Calculated properties

amorphous Ga-Zn-O with Ga:Zn = 5:1, metal with a share of the trapped electrons at an O vacancy holding one H (charge -1; with two electrons trapped on metals) by LAK ΔSCF on r²SCAN geometries (remark: not checked against measurements; a learned potential made the glass; some sites include a lasting rearrangement of the glass) → scatter (1σ) of the core-level Ga 2p binding-energy shift (over 52 sites where that is Ga) 0.24 eV
amorphous mixed oxide of indium, gallium and zinc in the atomic proportions 1:1:4, metal with a share of the trapped electrons at interstitial H (charge -1; with two electrons trapped on metals) by LAK ΔSCF on r²SCAN geometries (remark: not checked against measurements; a learned potential made the glass; most sites may ionize in a larger cell; some sites aren't minima in HSE06; some sites include a lasting rearrangement of the glass; most sites are probably less stable than at charge +1) → scatter (1σ) of the core-level Ga 2p binding-energy shift (over 5 sites where that is Ga) 0.44 eV
amorphous mixed oxide of indium, gallium and zinc in the atomic proportions 2:1:2, nearest metal to an H on metal at interstitial H (charge -1) by LAK ΔSCF on r²SCAN geometries (remark: not checked against measurements; a learned potential made the glass; some sites include a lasting rearrangement of the glass; most sites probably have a lower form) → scatter (1σ) of the core-level Ga 2p binding-energy shift (over 5 sites where that is Ga) 0.17 eV, scatter (1σ) of the core-level Zn 2p binding-energy shift (over 16 sites where that is Zn) 0.34 eV
amorphous In-Ga-O with In:Ga = 3:1, nearest metal to an H on metal at an O vacancy holding two H (charge +2) by LAK ΔSCF on r²SCAN geometries (remark: not checked against measurements; a learned potential made the glass; some sites include a lasting rearrangement of the glass) → scatter (1σ) of the core-level Ga 2p binding-energy shift (over 5 sites where that is Ga) 0.27 eV